First-principles data

crystal & system & theory & remark & result \\
\hline
bare Cu(111) slab & reaction [C6H6N]* + SiH2(NEt2)2 → NEt2* + [C6H6N]SiH2(NEt2) (SiH2(NEt2)2 = bis(diethylamino)silane) at a full inhibitor layer of aniline (bound by aniline → C6H6N* + ½ H2; 5.4 per nm²), 1.48 nm² supercell, gas pressure 10 Pa & transition-state theory on optB88-vdW//r2SCAN+rVV10 & not checked against measurements; a higher saddle may lie on the way; a surface atom is drawn up, over an unknown barrier; an unconfirmed saddle; the top may be a constrained point on the way into the layer; with estimated vibrations & common logarithm of the forward reaction rate coefficient (per second, from the adsorbed state) at 250 °C -10.4 \\
clean (100) surface of TiN & reaction Si(nPr)Cl3 → SiC3H7Cl2* + Cl* (Si(nPr)Cl3 = trichloro(propyl)silane), 1.16 nm² supercell, gas pressure 10 Pa & transition-state theory on rev-vdW-DF2//r2SCAN+rVV10 & this method missed its lab check on sticking probabilities; its electronic state is in doubt & common logarithm of the forward reaction rate coefficient (per second, from the adsorbed state) at 250 °C 2.2; log10 of the back-reaction rate constant in s⁻¹ at 250 °C -4.7; log10 of the reactive uptake coefficient at 250 °C -1.9 \\
bare Ru(0001) slab & reaction [C8H18O3P]H* + Hf(NMe2)4 → [C8H18O3P]Hf(NMe2)3* + HNMe2 (Hf(NMe2)4 = tetrakis(dimethylamido)hafnium) at a full inhibitor layer of octylphosphonic acid (bound by OctPO3H2 → PC8H18O3* + ½ H2; 5.7 per nm²), 1.57 nm² supercell, gas pressure 10 Pa & transition-state theory on rev-vdW-DF2//r2SCAN+rVV10 & not checked against measurements; a lower path may exist; an inhibitor lifts off the surface, over an unknown barrier; from a constrained structure, not a true saddle; with estimated vibrations & common logarithm of the forward reaction rate coefficient (per second, from the adsorbed state) at 250 °C -86.5 \\
bare W(110) slab & reaction Ru(EtCp)2 → Ru(EtCp)* + EtCp* (Ru(EtCp)2 = bis(ethylcyclopentadienyl)ruthenium) at a full inhibitor layer of butanethiol (bound by BuSH → C4H9S* + ½ H2; 6.1 per nm²), 1.48 nm² supercell, gas pressure 10 Pa & transition-state theory on optB88-vdW//r2SCAN+rVV10 & not checked against measurements; from a constrained structure, not a true saddle; the inhibitors move aside, over an unknown barrier; with estimated vibrations & common logarithm of the forward reaction rate coefficient (per second, from the adsorbed state) at 250 °C -89.8 \\
wurtzite CoO(0001) with 5.7 bridging OH per nm² (a model of cobalt's native oxide) & reaction O-H* + Hf(NMe2)4 → O-Hf(NMe2)3* + HNMe2 (Hf(NMe2)4 = tetrakis(dimethylamido)hafnium) at a full inhibitor layer of bis(dimethylamino)dimethylsilane (bound by SiMe2(NMe2)2 + H* → SiC4H12N* + C2H7N; 2.8 per nm²), 1.40 nm² cell, gas at 10 Pa & transition-state theory on optB88-vdW//r2SCAN+rVV10 & not checked against measurements; from a constrained structure, not a true saddle; this method nearly closes the oxide's gap; with estimated vibrations & common logarithm of the forward reaction rate coefficient (per second, from the adsorbed state) at 250 °C -46.9 \\
monoclinic HfO$_{2}$($\bar{1}$11) hydroxylated to 2.3 OH/nm² at terminal sites and 2.3 OH/nm² at bridging sites & reaction [C6H5N]H* + Hf(NMe2)4 → [C6H5N]Hf(NMe2)3* + HNMe2 (Hf(NMe2)4 = tetrakis(dimethylamido)hafnium) at a full inhibitor layer of aniline (bound by aniline + OH* → C6H6N* + H2O; 4.6 per nm²), less one molecule per cell,, 1.31 nm² supercell, gas pressure 10 Pa & transition-state theory on optB88-vdW//r2SCAN+rVV10 & not checked against measurements; from a constrained structure, not a true saddle; with estimated vibrations & common logarithm of the forward reaction rate coefficient (per second, from the adsorbed state) at 250 °C -33.8 \\
OH-terminated hexagonal La$_{2}$O$_{3}$(0001) at a coverage of 10.0 OH nm⁻² & reaction O-H* + HfCl4 → O-HfCl3* + HCl, 1.20 nm² supercell, gas pressure 10 Pa & transition-state theory on optB88-vdW//r2SCAN+rVV10 & r2SCAN+rVV10 missed its lab check on sticking probabilities; a higher saddle may lie on the way; includes a rearrangement of the surface; other bonds change too; the saddle may be that of another motion; the slab has a lower form; the surface has many forms, and lower ones may exist & common logarithm of the forward reaction rate coefficient (per second, from the adsorbed state) at 250 °C 2.4 \\
Ge(100)-(2×1), with one H on each dimer atom & reaction Ru(tmm)(CO)3 → Ru(tmm)(CO)2* + CO (Ru(tmm)(CO)3 = tricarbonyl(trimethylenemethane)ruthenium), 1.28 nm² cell, gas at 10 Pa & transition-state theory on optB88-vdW//r2SCAN+rVV10 & r2SCAN+rVV10 missed its lab check on sticking probabilities; with estimated vibrations & common logarithm of the forward reaction rate coefficient (per second, from the adsorbed state) at 250 °C -0.4 \\